Calculations on MnPO$_4$·H$_2$O [C2/c] with r²SCAN+U (remark: without LO-TO splitting) yield a top zone-centre optical mode of 3320 cm^-1.
Calculations on Ag$_2$GeF$_6$ [P2$_1$/c] with r²SCAN (remark: without LO-TO splitting) yield a top zone-centre optical mode of 610 cm^-1.
Calculations on CrCuF$_6$ [R$\bar{3}$] with r²SCAN+U (remark: without LO-TO splitting) yield a top zone-centre optical mode of 534 cm^-1.
Calculations on SrAsSe$_2$F [P4/nmm] with r²SCAN+rVV10 (remark: has imaginary modes; without LO-TO splitting) yield a top zone-centre optical mode of 347 cm^-1.
Calculations on Rh$_2$CuO$_4$ [I4$_1$/amd] with r²SCAN (remark: without LO-TO splitting) yield a top zone-centre optical mode of 568 cm^-1.
Calculations on CoAg$_6$F$_{12}$ [P$\bar{1}$] with r²SCAN+U (remark: without LO-TO splitting) yield a top zone-centre optical mode of 497 cm^-1.
Calculations on IrSc$_3$C$_4$ [Immm] with r²SCAN (remark: has imaginary modes; without LO-TO splitting) yield a top zone-centre optical mode of 1088 cm^-1.
With r²SCAN, we obtain for ZnGaAlS4 [I-4] (remark: without LO-TO splitting) a top zone-centre optical mode of 447 cm^-1.
Calculations on Mg3HgSe4 [Pmn21] with r²SCAN+rVV10 (remark: without LO-TO splitting) yield a top zone-centre optical mode of 308 cm^-1.
Calculations on ZnCu$_2$Sr$_2$O$_2$Se$_2$ [I4/mmm] with r²SCAN (remark: without LO-TO splitting) yield a top zone-centre optical mode of 502 cm^-1.
With r²SCAN, we obtain for V$_2$TbK$_2$RbO$_8$ [P$\bar{3}$m1] (remark: without LO-TO splitting) a top zone-centre optical mode of 958 cm^-1.
Calculations on SrMgVP$_2$O$_8$ [P$\bar{1}$] with r²SCAN+U (remark: without LO-TO splitting) yield a top zone-centre optical mode of 1164 cm^-1.